compound, case, theory, remark, result
reaction Al(N(CH3)2)2(Cp)* → Al(N(CH3)2)2* + (Cp)* on Al-terminated RuAl(100), -, harmonic transition-state theory on RPBE//rev-vdW-DF2, -, "log10 k_f(200 °C) in s⁻¹ 11.2; log10 k_f(300 °C) in s⁻¹ 11.8; log10 k_f(400 °C) in s⁻¹ 12.2; 300 °C reverse rate constant per site at unit coverages, log10(k/s⁻¹) 7.3; base-10 logarithm of the reactive sticking coefficient at 300 °C -1.0"
conversion of NH3* and I* into NH2* and HI* over the silicon-terminated (10-11) facet of hexagonal MoSi2, -, harmonic transition-state theory on r2SCAN+rVV10//rev-vdW-DF2, the same calculation in rev-vdW-DF2 missed its lab check on barriers; the surface itself rearranges, "lg(k_f/s⁻¹) at 200 °C, site-normalised, unit coverages -3.1; lg(k_f/s⁻¹) at 300 °C, site-normalised, unit coverages -0.3; lg(k_f/s⁻¹) at 400 °C, site-normalised, unit coverages 1.7"
surface reaction CHNH2_ads → NH2_ads + CH_ads over Pt(111), -, harmonic transition-state theory on RPBE//rev-vdW-DF2, -, "log10 k_f(200 °C) in s⁻¹ 1.7; log10 k_f(300 °C) in s⁻¹ 3.8; log10 k_f(400 °C) in s⁻¹ 5.3; 300 °C reverse rate constant per site at unit coverages, log10(k/s⁻¹) 2.7"
"H-transfer step from adsorbed CH3CH2CH2CH3 to the Co(0001) surface, CH3CH2CH2CH3* → CH3CH2CH2CH2* + H*", -, harmonic transition-state theory on rev-vdW-DF2, this method missed its lab check on barriers, "log10 k_f(200 °C) in s⁻¹ 4.3; log10 k_f(300 °C) in s⁻¹ 5.7; log10 k_f(400 °C) in s⁻¹ 6.6; 300 °C reverse rate constant per site at unit coverages, log10(k/s⁻¹) 5.6; base-10 logarithm of the reactive sticking coefficient at 300 °C -6.2"
Al(C2H5)F(ads) → Al(C2H5)(ads) + F(ads) on Al-terminated Al3Ta(110), -, harmonic transition-state theory on r2SCAN+rVV10//rev-vdW-DF2, the same calculation in rev-vdW-DF2 missed its lab check on barriers, log10 k_f(200 °C) in s⁻¹ 5.5; log10 k_f(300 °C) in s⁻¹ 7.0; log10 k_f(400 °C) in s⁻¹ 8.1
"H-transfer step from adsorbed CH3NC(CH3)N to the Cu(111) surface, CH3NC(CH3)N* → CH3C(N)NCH2* + H*", -, harmonic transition-state theory on r2SCAN+rVV10//rev-vdW-DF2, the same calculation in rev-vdW-DF2 missed its lab check on barriers, "log10 k_f(200 °C) in s⁻¹ 1.4; log10 k_f(300 °C) in s⁻¹ 3.3; log10 k_f(400 °C) in s⁻¹ 4.7; 300 °C reverse rate constant per site at unit coverages, log10(k/s⁻¹) 8.7"
surface reaction Ta(NH3)F3(a) → Ta(NH3)F2(a) + F(a) on the N termination of ε-TaN(10-11), -, harmonic transition-state theory on rev-vdW-DF2, "this method missed its lab check on barriers; the barrier may be too low, as DFT didn't follow the whole path", "log10 k_f(200 °C) in s⁻¹ 11.0; log10 k_f(300 °C) in s⁻¹ 11.4; log10 k_f(400 °C) in s⁻¹ 11.7; 300 °C reverse rate constant per site at unit coverages, log10(k/s⁻¹) 4.8"
reaction Al(acac)(CH3)* → Al(acac)* + CH3* on Al/Sc-terminated Al3Sc(111), acac: acetylacetonate, harmonic transition-state theory on rev-vdW-DF2, this method missed its lab check on barriers, "log10 k_f(200 °C) in s⁻¹ 1.6; log10 k_f(300 °C) in s⁻¹ 3.7; log10 k_f(400 °C) in s⁻¹ 5.1; 300 °C reverse rate constant per site at unit coverages, log10(k/s⁻¹) 7.6"
formation of SiF2I* and an adsorbed fluorine atom from SiF3I* on silicon-terminated C49-type TiSi2(021) (Miller indices for a < c < b), -, harmonic transition-state theory on optB88-vdW//rev-vdW-DF2, "the same calculation in rev-vdW-DF2 missed its lab check on barriers; the path may rise further; only an estimate, as no saddle converged", log10 k_f(200 °C) in s⁻¹ 8.9; log10 k_f(300 °C) in s⁻¹ 9.5; log10 k_f(400 °C) in s⁻¹ 9.8; base-10 logarithm of the reactive sticking coefficient at 300 °C -3.6
dissociation of adsorbed BO into adsorbed B and O on Ir(211), -, harmonic transition-state theory on optB88-vdW//rev-vdW-DF2, "the same calculation in rev-vdW-DF2 missed its lab check on barriers; the barrier may be too low, as DFT didn't follow the whole path", "log10 k_f(200 °C) in s⁻¹ -3.7; log10 k_f(300 °C) in s⁻¹ -0.9; log10 k_f(400 °C) in s⁻¹ 1.1; 300 °C reverse rate constant per site at unit coverages, log10(k/s⁻¹) 1.9"
Mo(CH3NCH2)(a) → Mo(a) + CH3NCH2(a) on the (111) face of molybdenum, -, harmonic transition-state theory on rev-vdW-DF2, this method missed its lab check on barriers, "log10 k_f(200 °C) in s⁻¹ 6.1; log10 k_f(300 °C) in s⁻¹ 7.4; log10 k_f(400 °C) in s⁻¹ 8.3; 300 °C reverse rate constant per site at unit coverages, log10(k/s⁻¹) 6.8"
surface reaction CH2CNC_ads → CH2C_ads + CN_ads over Rh(111), -, harmonic transition-state theory on r2SCAN+rVV10//rev-vdW-DF2, the same calculation in rev-vdW-DF2 missed its lab check on barriers; the slab's lower magnetic state isn't used, "log10 k_f(200 °C) in s⁻¹ 7.6; log10 k_f(300 °C) in s⁻¹ 8.7; log10 k_f(400 °C) in s⁻¹ 9.4; 300 °C reverse rate constant per site at unit coverages, log10(k/s⁻¹) 2.5"